{"compound": "a single Co adatom on Co(0001) with a quarter monolayer of Cl", "method": "RPBE", "remark": "the added element's arrangement is assumed", "distance to the closest Cl atom at the transition state for the easiest surface hop [Å]": 2.24, "elevation above the unadsorbed surface's outermost atom at the activated state of the easiest hop [Å]": 0.07, "net Bader charge at the saddle point of the lowest-energy hopping path [e]": 0.67, "magnitude of the adatom's Hirshfeld spin moment at the transition state of the lowest-barrier hop [μ_B]": 2.08}